{"formula": "SnSiSSe3", "case": "nanosheet, -1.2% biaxial strain in its plane", "xc": "HSE06", "remark": "doubtful", "CBM depth below vacuum [eV]": 5.3}
{"formula": "HfSeTe", "case": "nanosheet, +1.2% biaxial strain in its plane", "xc": "HSE06", "CBM depth below vacuum [eV]": 4.8}
{"formula": "Sn3ZrS8", "case": "nanosheet, +2.4% biaxial strain in its plane", "xc": "PBEsol", "CBM depth below vacuum [eV]": 6.0}
{"formula": "MoSe2", "case": "sheet", "xc": "PBEsol", "CBM depth below vacuum [eV]": 3.8}
{"formula": "ZrHfS2Se2", "case": "nanosheet, +1% biaxial strain in its plane", "xc": "WC", "CBM depth below vacuum [eV]": 5.4}
{"formula": "BiSb5Se3Te6", "case": "nanosheet, +1.5% uniaxial strain along a shortest lattice vector", "xc": "revPBE+D3(BJ)", "CBM depth below vacuum [eV]": 4.3}
{"formula": "InSbSe3", "case": "nanosheet", "xc": "LDA", "remark": "doubtful", "CBM depth below vacuum [eV]": 5.2}
{"formula": "Sb2Te3", "case": "sheet", "xc": "HSE06", "CBM depth below vacuum [eV]": 4.2}
{"formula": "ZrSSe", "case": "nanosheet", "xc": "r2SCAN+rVV10", "CBM depth below vacuum [eV]": 5.3}
{"formula": "MoS2", "case": "sheet, +1% uniaxial strain along a shortest lattice vector", "xc": "r²SCAN", "CBM depth below vacuum [eV]": 4.4}
{"formula": "vanadium(III) oxybromide", "case": "nanosheet, +0.75% biaxial strain in its plane", "xc": "HSE06", "remark": "doubtful: this k-mesh is coarse for a metal", "CBM depth below vacuum [eV]": 4.5}
{"formula": "In2SbBr", "case": "nanosheet", "xc": "HSE06", "remark": "doubtful", "CBM depth below vacuum [eV]": 3.4}